DFT results

Q: What does OFR2 give for Al2SnGeP4 [Amm2, No. 38] (Amm2 configuration, 100% heteroatomic pairs) (remark: doubtful: it includes the strain energy of another functional's geometry)?
A: The formation energy per atom is -0.19 eV atom⁻¹.

Task: estimate the DFT-PBEsol result for Cr3Mo5 [P4/mmm, No. 123].
Answer: formation energy per atom 0.07 eV atom⁻¹

Q: What does DFT-r2SCAN give for Ga4MoVTa [I-4m2, No. 119]?
A: The formation energy per atom is -0.16 eV atom⁻¹.

Q: What does r²SCAN+rVV10 give for Nb3Mo2VC2N4 [Cm]?
A: The formation energy per atom is -0.74 eV atom⁻¹.

Task: estimate the RPA@r²SCAN result for Zr2AlB [R-3m].
Answer: formation energy per atom -0.42 eV atom⁻¹

Task: estimate the DFT-r2SCAN result for carbon diselenide (CSe2) [P4_2/mnm, No. 136] (remark: doubtful: it includes the strain energy of another functional's geometry).
Answer: formation energy per atom 0.64 eV atom⁻¹

Task: estimate the DFT (LDA) result for Ga2In3Sb5 [C2, No. 5] (remark: doubtful: it includes the strain energy of another functional's geometry).
Answer: formation energy per atom -0.09 eV atom⁻¹

Task: estimate the DFT-PBEsol result for Ni7ScO12 [Im-3, No. 204] (remark: doubtful).
Answer: formation energy per atom -1.16 eV atom⁻¹

Task: estimate the DFT-PBEsol result for AuTi4C2As [P-6m2, No. 187].
Answer: formation energy per atom -0.83 eV atom⁻¹

Task: estimate the MS1 result for CrVO4-type aluminium phosphate.
Answer: formation energy per atom -2.71 eV atom⁻¹
As measured, AlPO4 (phase not stated) has a formation enthalpy of -1733.8 kJ/mol (single crystal, 298 K).

Task: estimate the DFT-PBEsol result for MgAs4O8 [P-1, No. 2] (remark: doubtful: it relaxed to a cell whose proportions differ from the given one's by over 8%).
Answer: formation energy per atom -1.37 eV atom⁻¹

Task: estimate the r²SCAN+rVV10 result for Hg2PbSSe2 [P3m1, No. 156] (remark: doubtful: it includes the strain energy of another functional's geometry).
Answer: formation energy per atom -0.31 eV atom⁻¹

Task: estimate the N12 result for Ca2Ni6SnC [R-3m] (remark: doubtful: it includes the strain energy of another functional's geometry).
Answer: formation energy per atom -0.22 eV atom⁻¹

Task: estimate the MS-PBEl result for Pt3CoNb4Ge4 [Pm, No. 6] (remark: doubtful: it includes the strain energy of another functional's geometry).
Answer: formation energy per atom -0.62 eV atom⁻¹

Task: estimate the DFT-r2SCAN result for LuMg2SbO6 [R3, No. 146].
Answer: formation energy per atom -2.81 eV atom⁻¹

Task: estimate the DFT-PBEsol result for NaBBr4 [Cmcm, No. 63].
Answer: formation energy per atom -0.98 eV atom⁻¹